Computed values

Crystal  Symmetry  Theory  Remark  Heat of formation [eV/atom]  measured
CdMg₃Rb₂Cs₂P₄  Fmm2, orthorhombic  PBEsol  -  -0.58  -
YTeH  P63/mmc  optPBE-vdW  -  -1.17  -
La₂CP₃  Imm2, orthorhombic  PBEsol  -  -0.69  -
ZnAgY₄  P4/mmm, tetragonal  r²SCAN  -  -0.22  -
Au3CuAg2  C2/m  PBEsol  -  -0.03  -
Sn₂MgTe₃  P3̄m1, trigonal  BLYP  -  -0.50  -
Cu3Sb  P63/mmc  r2SCAN+SOC  -  0.09  Cu3Sb (phase not stated): formation enthalpy -2.5 kcal/mol (298 K)
AgAuZrMg  F4̄3m, cubic  optB86b-vdW  -  -0.42  -
AlGa₂P₃  Cmc2₁, orthorhombic  r²SCAN  -  -0.59  -
Al₄Pt₂RhMo  P4mm, tetragonal  PET-OMat-S (machine-learned potential)  -  -0.73  -
In₂YLa₅N₂  I4/mmm, tetragonal  HSE06  -  -1.00  -
NbHf₃CN₃  I4mm, tetragonal  HSE06  doubtful: it includes the strain energy of another functional's geometry  -1.48  -